Simulation summary

[r2SCAN meta-GGA] (312) twin boundary in θ-CuAl2 (remark: may include another fault beside the boundary): smallest distance between two Al atoms = 2.64 Å, minimum Al-Cu distance = 2.43 Å, smallest distance between two Cu atoms = 2.39 Å